Simulation summary

crystal	symmetry	case	functional	remark	result
Ni9Ru2As	P4/mmm	-	MGGAC	-	computed energy band gap 0.00 eV
Sn2TiGe3Se12	P1	on the lattice of Sn2SiGe3Se12	r²SCAN	-	mean distance to the closest neighbouring atom 2.386 Å; mean distance d_avg of the 4 nearest atoms from the Ti site 2.404 Å
ordered HfGe0.5Si0.5O4	I-4	+1% biaxial strain in the (001) plane	r²SCAN	doubtful	orientationally averaged effective hole mass (harmonic average) 1.535 m0; total energy per atom referenced to zero strain 2.849 meV/atom
Sr3Ge2O7	I4/mmm	-1.5% uniaxial strain along [110]	MACE-MPA-0 (machine-learned potential)	-	total energy per atom referenced to zero strain 2.164 meV/atom; longitudinal stress in uniaxial tension (+) or compression (−) -3.718 GPa
V2NiCoSb4	P312	-	PET-OMat-S (machine-learned potential)	doubtful: it relaxed to a cell whose proportions differ from the given one's by over 8%	bulk elastic modulus 119 GPa
PtYPO	P4/nmm	-	SevenNet-0 (machine-learned potential)	doubtful: it relaxed to a cell whose proportions differ from the given one's by over 8%	volume per atom 17.0 Å^3/atom
Pt7Ta6	R-3m	-	GGA-PBEsol	-	heat of formation -0.46 eV/atom
NiPtZr2Ge2	R3m	-	GGA-PBEsol	-	electron effective mass 1.31 m0
CTe2	Cmce	-	HSE06+D3	-	computed energy band gap 1.49 eV
CoRu2Si	F-43m	on the lattice of Fe2CoSi	r²SCAN	-	elastic tensor component C12 467.3 GPa; elastic tensor component C44 182.9 GPa; maximum spin magnetic moment on a single atom 1.535 Bohr magnetons; isotropic Poisson ratio (VRH) 0.428
Zn3Hg2MgTe6	Pmm2	at 4 GPa	GGA-PBEsol	-	electron effective mass 0.07 m0
ordered Ga0.5Al0.5N	Cm	+1.5% biaxial strain in the (100) plane, other dimensions held	AM05	-	electron effective mass 0.24 m0
AlTaNb2	P4/mmm	-	rSCAN	-	heat of formation -0.20 eV/atom
Sn3Br2I4	P-3m1	-	r2SCAN+rVV10	-	a 4.434 Å; cell length c 20.41 Å; ρ_calc 4.889 g cm⁻³; mean distance to the closest neighbouring atom 3.104 Å; minimum first-shell distance around Br 3.004 Å; longest Br bond length in the first coordination shell 3.004 Å
C3H6S	P2_1/c	-	r2SCAN+D3(BJ)	-	orientationally averaged effective hole mass (harmonic average) 2.918 m0
Be2SnGeAs4	I-4	-	r²SCAN	-	heat of formation -0.24 eV/atom
ZnPd2Fe	I4/mmm	spins parallel	r²SCAN	-	computed energy band gap 0.00 eV
PdK2S2	Immm	-	r²SCAN	-	computed energy band gap 1.29 eV
BaCaMn4Sb4	Pm	on the lattice of BaCaMn4Bi4	HSE06	-	total magnetic moment per atom 1.69 μB/atom
Si8Ge3C3Sn2	Pm	-	SCAN+rVV10	-	average DOS within approximately ±0.4 eV of the Fermi level 0.102 states/eV per atom
SnPb2ZnS4	C2/m	-	r²SCAN	doubtful: it relaxed to a cell whose proportions differ from the given one's by over 8%	G_H 19.31 GPa; VRH Young's modulus 47.65 GPa; isotropic Poisson ratio (VRH) 0.234; polycrystalline P-wave velocity 3.022 km s⁻¹; v_t (polycrystal) 1.781 km s⁻¹
PbBa4SeI2	P2/m	-4.5% biaxial strain in the (001) plane	TASK	-	strong-absorption onset (α = 10 μm⁻¹) 1.696 eV; R(589 nm) 20.10 %; refractive index at 589 nm 2.385; optical constant k at λ = 589 nm 0.695; refractive index at 193 nm 1.786; optical constant k at λ = 193 nm 0.715
ordered Sc0.6Al0.4N	I-4m2	on the lattice of Sc3Ga2N5	HSE06	-	computed energy band gap 3.22 eV
FeCuBr2I2	C2	-	MACE-MPA-0 (machine-learned potential)	-	heat of formation -0.49 eV/atom